Calculated properties

glassy WO₃, reaction W-O + HCl → W-Cl + H-O of one molecule with one W-O bond, lowest identified by screening such bonds by rev-vdW-DF2 on r²SCAN+rVV10 geometries (remark: barely checked against measurements; a learned potential made the glass; its cells are open ones, with large voids; probably about 0.2 eV too low, to judge by coupled cluster on molecules; the search is unsure in glasses with a metal; the molecule may have easier ways to react; the attacked bond doesn't fully break) → transition state energy ETS (referenced to the free gas and pristine glass) -0.11 eV
InGaAs₂, Ga primary knock-on atom (PKA), CuAu-ordered ZB, knock-on atom with 4 As neighbours, 144-atom box at 0 K, near-[100] recoil (≈3° off), 51° off the nearest bond, undeflected path passing 1.9 Å from the As atom 4.5 Å ahead, single 17.2 eV recoil run by r²SCAN molecular dynamics → PKA displacement magnitude Δr(t = 58.63 fs) 3.44 Å, PKA displacement magnitude Δr(t = 87.43 fs) 4.35 Å, PKA displacement magnitude Δr(t = 130.37 fs) 4.60 Å, PKA displacement magnitude Δr(t = 193.68 fs) 4.73 Å, PKA displacement magnitude Δr(t = 291.18 fs) 4.86 Å, PKA displacement magnitude Δr(t = 440.26 fs) 5.65 Å